With GFN1-xTB (tight binding), we obtain for a Pb substitutional on Ti (6-fold site) in ε-TiO (dopant: Pb, 16.7%) a density of states within about 0.4 eV of the Fermi energy of 1.398 states/eV per atom. Calculations on an Al substitutional on Co in cubic NiCo₃Si₈ (Pm3̄m, cubic) (site fraction 1/6) with PBEsol yield a density of states within about 0.4 eV of the Fermi energy of 0.242 states/eV per atom. Calculations on O substituting for S in TaPbS2 (P63/mmc) (6.25% O) with r2SCAN yield a density of states within about 0.4 eV of the Fermi energy of 0.266 states/eV per atom. With PBE+D3(BJ), we obtain for a Nb substitutional on Ta in trigonal SnTaSe₄ (P3̄m1, trigonal) (site fraction 1/4) a density of states within about 0.4 eV of the Fermi energy of 0.324 states/eV per atom. Calculations on Ti4Nb2C3N3 (Pm) with WC yield a density of states within about 0.4 eV of the Fermi energy of 0.334 states/eV per atom. With PBE+D3(BJ), we obtain for a Nb substitutional on Zr in trigonal TiZrHfSe₆ (P3m1, trigonal) (site fraction 1/4) a density of states within about 0.4 eV of the Fermi energy of 0.267 states/eV per atom. With PW91, we obtain for a C substitutional on N (next to 3 Hf and 3 Zr) in trigonal TiZrHfN₃ (P3m1, trigonal) (site fraction 1/12) a density of states within about 0.4 eV of the Fermi energy of 0.346 states/eV per atom. Calculations on a Hf substitutional on Ta in cubic Fe₄TaCa (F4̄3m, cubic) (site fraction 1/4) with LDA yield a density of states within about 0.4 eV of the Fermi energy of 0.980 states/eV per atom, a spin polarisation in the vicinity of the Fermi level of -5.89 %, a cell spin magnetic moment of 20.53 μB and a maximum site-projected spin moment of 1.482 μB. With PBE, we obtain for orthorhombic ordered PdGe₀.₅Si₀.₅ (Pmc2₁, orthorhombic) a density of states within about 0.4 eV of the Fermi energy of 0.278 states/eV per atom. Calculations on Ga substituting for Al (next to 8 Al, 2 Ti and 2 W) in TiWAl6 (C2/m) (1 in 18) with r2SCAN yield a density of states within about 0.4 eV of the Fermi energy of 0.237 states/eV per atom. With PBE, we obtain for neutral interstitial H in orthorhombic Nb₂CN (Pmm2, orthorhombic) (32-atom simulation cell) a density of states within about 0.4 eV of the Fermi energy of 0.473 states/eV per atom. Calculations on monoclinic Nb₃Zr₂HfN₆ (Pm, monoclinic) with PBEsol yield a density of states within about 0.4 eV of the Fermi energy of 0.326 states/eV per atom. Calculations on a sheet of WTiTe4 with WC yield a density of states within about 0.4 eV of the Fermi energy of 0.762 states/eV per atom. Calculations on As substituting for Ge (next to 3 Co and 6 Mo) in MoCoGe (P31m) (1 in 9) with PBE yield a density of states within about 0.4 eV of the Fermi energy of 1.018 states/eV per atom, a spin polarisation in the vicinity of the Fermi level of -18.46 %, a cell spin magnetic moment of 11.37 μB and a maximum site-projected spin moment of 0.841 μB. Calculations on a neutral Co vacancy in MnCoNi6 (P4/mmm) (32-atom cell) with r2SCAN yield a density of states within about 0.4 eV of the Fermi energy of 0.771 states/eV per atom, a spin polarisation in the vicinity of the Fermi level of -58.88 %, a cell spin magnetic moment of 37.14 μB and a maximum site-projected spin moment of 3.627 μB. Calculations on Si2CGe (P3m1) with WC yield a density of states within about 0.4 eV of the Fermi energy of 0.154 states/eV per atom. Calculations on a Li substitutional on Ni (site 1 of 2) in orthorhombic Ni₃CoSi₈ (Cmmm, orthorhombic) (site fraction 1/6) with PBEsol yield a density of states within about 0.4 eV of the Fermi energy of 0.241 states/eV per atom. With LDA (VWN), we obtain for tetragonal In₄BaSi₃ (P4/mmm, tetragonal) a density of states within about 0.4 eV of the Fermi energy of 0.493 states/eV per atom. Calculations on NiAs-type ScTe (P6₃/mmc, hexagonal) (with +1% equibiaxial strain applied parallel to (0001)) with PBE yield a density of states within about 0.4 eV of the Fermi energy of 0.804 states/eV per atom. With LDA, we obtain for Zr substituting for Hf in MoSi2-type Hf2Cu (I4/mmm) (under -0.8% of biaxial strain in the (001) plane, 25% Zr) a density of states within about 0.4 eV of the Fermi energy of 0.617 states/eV per atom. Calculations on hexagonal ScMg₂ (P6₃/mmc, hexagonal) with LAK yield a density of states within about 0.4 eV of the Fermi energy of 0.914 states/eV per atom. With revTPSS, we obtain for an I substitutional on S (next to 6 Mg) in trigonal Mg₂Cd₄S₃Se₃ (P3̄m1, trigonal) (site fraction 1/9) a density of states within about 0.4 eV of the Fermi energy of 0.056 states/eV per atom. With r2SCAN, we obtain for rhombohedral GeIn₂Te₄ (R3m, rhombohedral) a density of states within about 0.4 eV of the Fermi energy of 0.228 states/eV per atom. With LDA, we obtain for a neutral Ge vacancy defect (site 5 of 7) in trigonal Ge₇C (P3̄m1, trigonal) (48-atom simulation cell) a density of states within about 0.4 eV of the Fermi energy of 0.173 states/eV per atom. With LDA, we obtain for a Sb substitutional on S in a sheet of Nb₂CS₂ (dopant: Sb, 12.5%) a density of states within about 0.4 eV of the Fermi energy of 0.296 states/eV per atom. With optB88-vdW, we obtain for tetragonal Pd₂CaAs₂ (I4/mmm, tetragonal) a density of states within about 0.4 eV of the Fermi energy of 0.431 states/eV per atom. With PBE, we obtain for hcp Cu a density of states within about 0.4 eV of the Fermi energy of 0.286 states/eV per atom. With SCAN, we obtain for a neutral native S interstitial in hexagonal HfSSe (P6̄m2, hexagonal) (24-atom simulation cell) a density of states within about 0.4 eV of the Fermi energy of 0.085 states/eV per atom. Calculations on a neutral W vacancy defect in trigonal MoW₂ (P3̄m1, trigonal) (27-atom simulation cell) with PBE yield a density of states within about 0.4 eV of the Fermi energy of 0.555 states/eV per atom. With r2SCAN, we obtain for monoclinic Ta₃ZrC₄ (P2₁/m, monoclinic) a density of states within about 0.4 eV of the Fermi energy of 0.277 states/eV per atom. With PW91, we obtain for monoclinic ordered Ta₀.₆Nb₀.₄C (Cm, monoclinic) a density of states within about 0.4 eV of the Fermi energy of 0.742 states/eV per atom. With PBE+D3, we obtain for In substituting for Si (next to 3 C) in CSi3 (R3m) (1 in 21) a density of states within about 0.4 eV of the Fermi energy of 0.142 states/eV per atom.